| Crystal | Symmetry | Method | Theoretical energy band gap [eV] |
|---|---|---|---|
| Bi6 O12 Se1 | R-3 | HSE | 3.03 |